DFT results

Crystal	Symmetry	System	Theory	Remark	Result	observed
Ta4Ru3RhGa2Al2	Imm2	-	SevenNet-l3i5 (machine-learned potential)	-	heat of formation -0.45 eV/atom	-
Rb2Sb2Al2O7	P-3m1	F_O center (5-fold site), 1 in 14	optB86b-vdW	-	net magnetic moment of the simulation cell (spin only) 1 μ_B; largest on-site spin moment 0.288 μ_B	-
ScCoPdAl (110) surface	F-43m	8.7 Å film	DFT-PBEsol	-	γ_surf 1.59 J/m^2	-
Ag4Zn5	I4/mmm	Ni_Zn center (next to 4 Ag and 8 Zn), 1 in 15	DFT-r2SCAN	-	substitution energy E_sub 0.18 eV	-
PtV2Te6	-	Sb substituting for Te (next to 1 Pt and 2 V) in a sheet, 1 in 18	PET-OMat-S (machine-learned potential)	-	substitution energy E_sub 0.68 eV	-
CdZn2Se3	I-4m2	neutral Cd interstitial, 30-atom cell	DD-RSH-CAM	-	calculated energy gap between occupied and unoccupied states 1.278 eV	-
Cu2I3 (010) surface	Cc	12.3 Å film	SevenNet-0 (machine-learned potential)	-	γ_surf 0.07 J/m^2	-
Ba4MgIn (110) surface	P4/mmm	9.0 Å film	r2SCAN+SOC	doubtful	average DOS within approximately ±0.2 eV of the Fermi level 1.101 states/eV per atom	-
LaAg2O4	I41/a	-	DFT-r2SCAN	-	average DOS within approximately ±0.4 eV of the Fermi level 0.459 states/eV per atom	-
Zr2InAl (110) surface	P4/mmm	8.6 Å film	HISS	-	average DOS within approximately ±0.2 eV of the Fermi level 0.613 states/eV per atom	-
Ag4CuIn	P4/mmm	neutral v_Ag center (12-fold site), 24-atom cell	DFT-HSE06	-	average DOS within approximately ±0.4 eV of the Fermi level 0.267 states/eV per atom	-
In5P2As2Sb	Cm	neutral In vacancy (next to 2 As and 2 P), 30-atom cell	DFT (LDA)	-	calculated energy gap between occupied and unoccupied states 0.000 eV	-
Ga4As3Sb	Cm	Al substituting for Ga (site 3 of 8), 1 in 24	DFT-PBEsol	-	calculated energy gap between occupied and unoccupied states 0.000 eV	-
LuLaO2 (11-20) surface	R-3m	6.7 Å film	DFT-r2SCAN	-	work function Φ 2.87 eV	-
Co3PtNi2	P3m1	-	DFT-PBEsol	-	c13 126.9 GPa; c33 433.3 GPa; c44 97.85 GPa; largest on-site spin moment 1.815 μ_B; Poisson's ratio (Hill) 0.286; vL (polycrystal) 5.802 km/s	-
Ta5CN4	P-6m2	-	r2SCAN+SOC	-	average DOS within approximately ±0.4 eV of the Fermi level 0.291 states/eV per atom	-
CsCdN3O6	R3	neutral N_i center, 33-atom cell, from the pure elements	SCAN+rVV10	doubtful: it includes the strain energy of another functional's geometry	formation energy 2.18 eV	-
PbGe3Sn8S8Te2Se2	Cm	-	DFT-HSE06	doubtful: it includes the strain energy of another functional's geometry	enthalpy of mixing ΔH_mix from the Cm end members Pb2Sn4S4TeSe and Ge2Sn4S4TeSe 0.869 meV per atom	-
CaRh2GaGe (100) surface	P4/nmm	8.3 Å film	PET-OMAD-S (machine-learned potential)	-	γ_surf 1.29 J/m^2	-
tetragonal BaTiO3	-	-	DFT-r2SCAN	-	cell parameter a 3.981 angstrom; lattice parameter c 4.085 angstrom	a = 3.992, c = 4.032 Å (tetragonal perovskite)
La8Sn5P	I-4	-	rev-vdW-DF2	-	average DOS within approximately ±0.4 eV of the Fermi level 0.707 states/eV per atom	-
LaPSe	Pnma	neutral v_Se center, 24-atom cell, from the pure elements	r2SCAN+D3(BJ)	-	formation energy 3.23 eV	-
MnNiSn	F-43m	(110) surface, 10.2 Å film	DFT-HSE06	-	calculated electronic band gap 0.00 eV	-
Hg3S2Te (010) surface	Cc	6.5 Å film	DFT-HSE06	-	calculated smallest direct gap 1.684 eV	-